r2SCAN meta-GGA run on AuLaS₂ (space group No. 57) finished: average Bader volume per La atom = 20.7 Å³, average Bader volume per Au atom = 22.4 Å³, average Bader volume per S atom = 24.5 Å³
r2SCAN meta-GGA run on Ru₂La₂Si₂B (space group No. 12) finished: average Bader volume per La atom = 22.1 Å³, average Bader volume per Ru atom = 21.2 Å³, average Bader volume per Si atom = 19.4 Å³, average Bader volume per B atom = 12.1 Å³
r2SCAN meta-GGA run on Hf₅O₂N₅ (space group No. 8) finished: average Bader volume per Hf atom = 10.5 Å³, average Bader volume per O atom = 11.7 Å³, average Bader volume per N atom = 12.7 Å³
r2SCAN meta-GGA run on CrMo₅W₆ (space group No. 2) finished: average Bader volume per W atom = 16.4 Å³, average Bader volume per Mo atom = 15.1 Å³, average Bader volume per Cr atom = 11.5 Å³